Calculated properties

Pd2Si (space group P-62m, #189), substitutional Si on the Pd sublattice paired with a single Pd vacancy by r2SCAN meta-GGA (remark: this method missed its lab check on diffusion in compounds; its lowest form is 2 × Pd vacancy plus Si interstitial; a lower path may exist; may not be converged with the cell's size; the crystal distorts easily, so it may depend on the cell) -> Q⊥c (formation plus migration), stoichiometric crystal at 300 °C 3.33 eV
InGaZnO4 (R3m) with Ti on 6.25% of the Zn sites (7.7×10²⁰ cm⁻³), crystal with Ga and Zn in separate layers, periodic array of neutral dopants, at the undoped r2SCAN lattice, no spin-orbit coupling by TASK on r2SCAN geometries (remark: not checked against measurements; the Fermi level is uncertain) -> Fermi level position above the CBM 1.279 eV
the reaction RhH(PF3)* → RhH* + PF3* on Al/Rh-terminated RhAl(110) by RPBE//rev-vdW-DF2 (remark: this method puts whole depositions too far uphill) -> reaction energy for separately adsorbed reactants and products 0.28 eV
Al2O3 on the As-terminated (001) face of In0.5Ga0.5As, Ga atom (bonded to 4 As at 2.47 to 2.59 Å; 2.6 Å into the In0.5Ga0.5As from the interface) in a stack by HSE06 ΔSCF (remark: atoms' shifts narrowly missed their lab check; one small model of the interface; the alloy is an ordered stand-in) -> ΔBE(Ga 2p) vs. the In0.5Ga0.5As interior mean 0.06 eV
HCl adsorbed on Ru(0001) already carrying 6.9 Cl adatoms per square nanometre, surface cell area 1.02 nm² by rev-vdW-DF2 (remark: this method missed its lab check on clean surfaces; an adsorbed state may be short-lived) -> adsorption energy, with more negative values meaning stronger binding -0.18 eV
polar orthorhombic (Pca21) ZrO2 with Ce on 6.25% of the cation sites, (111) film at -3% biaxial strain, one quasi-random Zr30Ce2O64 cell, lowest unconstrained path found for polarization reversal in 32 formula units by DFT (PBEsol) (remark: not checked against measurements; the path passes a structure below both polar states) -> ferroelectric switching barrier 3.4 meV per formula unit
amorphous InGaZnO4 (cooled at 3 K/ps), O atom (neighbours Ga at 1.80 Å (which has 3 O), In at 2.16 Å (5 O), In at 2.18 Å (6 O); 2.92 Å from the defect) at an O vacancy (charge +1; the missing O was bonded to 2 In and 1 Ga; nearest metals Ga at 1.7 Å, In at 1.9 Å, In at 2.4 Å, Zn at 3.2 Å and Zn at 3.3 Å) by r2SCAN meta-GGA (remark: not checked against measurements; a learned potential made the glass; this form is never the stable one in HSE06) -> oxygen-17 isotropic hyperfine coupling (HFC) -36.6 MHz, principal ¹⁷O hyperfine coupling constant of smallest magnitude -23.9 MHz, intermediate-magnitude principal value of the ¹⁷O hyperfine tensor -24.2 MHz, largest-magnitude principal component of the oxygen-17 hyperfine interaction -61.9 MHz
(010) 180° DW in polar Pca21-phase ZrO2, with the tetragonal pattern reversed and the polar layers shifted by half a cell, strained across the polar axis by 0% along a and -1.5% along b by HSE06 on r2SCAN+rVV10 geometries (remark: not checked against measurements) -> domain wall formation energy (DWE) 250.6 mJ/m², barrier to translate the whole wall by one step with each O remaining in its original cation tetrahedron 405.4 mJ/m²
tetragonal ZrO2 in P42/nmc with Al at 6.25% of the cation sites, compensating O vacancies at 1.56% and non-compensating O vacancies at 3.12% of the O sites, fully relaxed, single Zr30Al2O61 SQS by DFT-LDA (remark: the same calculation in r2SCAN+rVV10 missed its lab check) -> energy relative to the polar orthorhombic Pca2_1 phase -1.8 meV per formula unit
HfO2 (space group Pca21), interstitial N by DD-RSH-CAM (remark: a lower state may be missing; this method missed its lab check) -> donor level (+/0) above Ev 2.85 eV, donor level (+/0) below Ec 4.26 eV, acceptor level (0/-) above Ev 3.47 eV, acceptor level (0/-) below Ec 3.63 eV, transition level (-/3-) above Ev 4.25 eV, transition level (-/3-) below Ec 2.85 eV
wurtzite Al0.75Sc0.25N with La on 16.7% of the cation sites, stress-free, one quasi-random Al28Sc12La8N48 cell by DFT-LDA (remark: the same calculation in r2SCAN+rVV10 missed its lab check) -> basal-plane high-frequency permittivity ε∞,11, 3 ∥ c 6.24, electronic dielectric constant along [0001] 6.36
Fe (space group Im-3m, #229), pure shear stress on the (110) plane in the [1-11] direction by RPBE (remark: the same calculation in PBEsol missed its lab check; functionals differ widely for this metal) -> theoretical shear strength at the first true-stress peak 6.19 GPa
the reaction Al(CH3)F2* → AlF2* + CH3* on Al-terminated Al3Ta(110) by optB88-vdW//rev-vdW-DF2 (remark: the same calculation in rev-vdW-DF2 missed its lab check) -> Ea from the adsorbed reactant 0.97 eV, transition-state level on the energy profile, with the gas-phase reactant as zero -1.13 eV
a shorted capacitor of polar (Pca21) Hf0.5Zr0.5O2 (111) between Ru(0001) electrodes, 6 cation planes thick, ordered alloy, hcp Ru strained to fit the film, abrupt single-domain model, polarization counted from cubic fluorite, with 1/4 O removed for each outermost cation at its top interface, polarized toward the top interface by LDA on r2SCAN+rVV10 geometries (remark: not checked against measurements) -> internal electric field along the film normal (positive along the polarization) 0.4 MV/cm
Al(111) whose terrace holds 3.6 I atoms per nm², etch step *AlI2 + *I → AlI3(g) (the Al is an adatom, and takes I from the terrace), 1.10 nm² surface cell by r2SCAN+rVV10 (remark: not checked against measurements; another form of the site takes a further ligand with no barrier) -> overall reaction energy to the desorbed products 1.50 eV, energy change of the surface reaction up to the adsorbed products, without desorption -0.32 eV
w-AlN, Si_N center, charge -1, atom: N with 4 Al at 1.85 to 1.90 Å, 3.2 Å from the defect by HSE06 ΔSCF on r2SCAN geometries (remark: such values missed their lab check) -> EB(N 1s) − EB(N 1s, perfect crystal) -0.73 eV
amorphous Si3N4 with 4.3 NH2 and 4.3 NH per nm², reaction [CO2]H* + RuO4 → [CO2]ORuO2(OH)* at a full inhibitor layer of HCOOH (bound by HCOOH + NH2* → CHO2* + NH3; 4.3 per nm²), less one molecule per cell,, 1.16 nm² cell by rev-vdW-DF2//r2SCAN+rVV10 (remark: not checked against measurements; its edge-sharing tetrahedra may be unusually reactive; one patch of a glass that a learned potential made; the slab has a lower form) -> transition-state level, with the zero of energy at the separated reactants 0.17 eV, barrier height measured from the adsorbed state 0.69 eV, reaction energy to the adsorbed products, relative to the separated reactants -1.65 eV
diamond cubic Si, Ir_i center, net magnetization 0 μB (q = +1), 1 μB (q = 0) by HSE06 hybrid DFT (remark: the spin is unsure) -> donor level (+/0) above Ev 0.31 eV, donor level (+/0) below Ec 0.83 eV; vs experimental value: Si (Fd-3m): defect level below the conduction band 0.16 eV (for Ir, donor, interstitial, tentative assignment)
Pd5CdP (space group P4/mmm, #123), after r2SCAN structural relaxation by HSE06 + Boltzmann transport with a constant relaxation time (remark: the same calculation in r2SCAN missed its lab check on Hall coefficients for a constant mean free path; the mean Hall coefficient's sign depends on the scattering that is assumed) -> ordinary low-field Hall coefficient RH for B ∥ a at 295 K (negative for electrons) 0.995 ×10⁻¹⁰ m³/C, low-field ordinary Hall coeff. (295 K, B ∥ c, n-type negative) -2.22 ×10⁻¹⁰ m³/C, orientationally averaged weak-field ordinary Hall coefficient at 295 K -0.076 ×10⁻¹⁰ m³/C
the gas-phase ion-pair formation e⁻ + SiF2I → SiFI⁺ + F⁻ + e⁻ by PBE0-D3(BJ)//ωB97X-D3(BJ) (remark: not checked against measurements) -> thermodynamic threshold (T = 0 K) 10.76 eV
amorphous oxide of In and Ga in the atomic ratio 1:1, Ga atom (neighbours O at 1.89, 1.90, 1.92 and 2.05 Å; H at 1.71 Å; nearest metal Ga at 3.09 Å; 1.71 Å from the defect) at interstitial H (charge -1; as H on metal; nearest metals Ga at 1.7 Å, In at 2.0 Å, Ga at 3.3 Å, In at 3.3 Å and In at 3.4 Å) by r2SCAN meta-GGA (remark: not checked against measurements; a learned potential made the glass; usually not the lowest form at this charge; without the cell's charged background, about 0.2 eV higher per unit of positive charge; with the core hole its sign may differ) -> Ga 1s binding energy shift without final-state effects, relative to the Ga average in the defect-free film 0.14 eV, change in the atom's initial-state Ga 1s binding energy on introducing the defect -0.20 eV
F* + HI* → I* + HF* on W(110) by rev-vdW-DF2 (remark: not checked against measurements) -> reaction energy for separately adsorbed reactants and products -0.78 eV
Ta4N3 (space group I4/mmm, #139), molybdenum diffusion via vacancies, alloy with ordered site occupancy, diffusing atom at a Ta lattice site, forming a pair with a missing Ta atom by r2SCAN meta-GGA (remark: this method missed its lab check) -> activation energy of diffusion at a fixed vacancy concentration 4.60 eV
C15 Al2Ca (space group Fd-3m) by HSE06 hybrid DFT (remark: not checked against measurements) -> ρλ at constant λ 11.4 ×10⁻¹⁶ Ω m²
gas-phase ion-pair formation e⁻ + ZnH(NEtMe) → ZnH⁻ + NEtMe⁺ (rearranged) + e⁻ by PBE0-D3(BJ)//ωB97X-D3(BJ) (remark: not checked against measurements) -> thermodynamic threshold (T = 0 K) 7.34 eV
perfect crystal of CsCl-type NiAl, smallest cell, too small to slip, elongated along the normal to (111) at 0 K without lateral cell relaxation or shear, tensile stress counted positive by DFT (PBEsol) -> axial stress at an applied strain of 18% 26.8 GPa, axial stress at an applied strain of 21% 27.5 GPa, axial stress at an applied strain of 24% 27.9 GPa, axial stress at an applied strain of 25.5% 27.9 GPa, axial stress at an applied strain of 26.25% 27.9 GPa, axial stress at an applied strain of 27% 27.8 GPa
Pt(111)/a-Al2O3/Pt(111), Al atom (bonded to 4 O at 1.74 to 1.79 Å; 2.9 Å into the amorphous Al2O3 from the electrode's outer plane) in a stack by PBEsol ΔSCF on r2SCAN geometries (remark: atoms' shifts narrowly missed their lab check; one small model of the interface; the oxide's binding energies are probably too high) -> Al 2p BE (vs. EF, calibrated to one measured line) 73.56 eV
gas-phase TeS homolysis to Te and S by ωB97M-V//ωB97X-D3(BJ) (remark: not checked against measurements) -> BDE at 0 K 3.17 eV
the bcc Mo(110) / 3 atomic planes of O-terminated monoclinic MoO2(010) / bcc Mo(110) junction, listed from the bottom up, matched at 12:3:12 surface cells, strained by up to 2.8%, each crystal's close-packed rows turned from the last one's by 12° then 12° by DFT (PBEsol) (remark: the same calculation in r2SCAN missed its lab check; an idealized interface; a layer is distorted or partly rebuilt; a lower structure may exist) -> W_adh (MoO2/upper Mo) 3.38 J m⁻²
gaseous HfI3⁺, singlet, cation of: hafnium triiodide by ωB97X-D3(BJ) -> distance from central Hf to ligand I 2.579 angstrom, ∠I–Hf–I 112 degrees
V_O–2F complex near the interface of a-Al2O3 on a-InGaZnO4, 1.5 angstroms inside the InGaZnO4 (amorphous) from interface 1 by HISS (remark: one site in one model; a nearby site is lower; a lower state of another sort isn't counted; a lower structure may be missing; not checked against measurements) -> passivation reaction energy referenced to F2 molecules, with the Fermi level at mid-gap of amorphous InGaZnO4 (negative = exothermic) -5.74 eV, E_pass for passivation with 2 HF molecules and H2 evolution, negative if exothermic, EF = midgap of amorphous InGaZnO4 0.34 eV
gas-phase ion-pair formation e⁻ + GaMe(OtBu) → GaMe⁺ + OtBu⁻ + e⁻ by r2SCAN-D4//ωB97X-D3(BJ) (remark: not checked against measurements) -> thermodynamic threshold (T = 0 K) 8.48 eV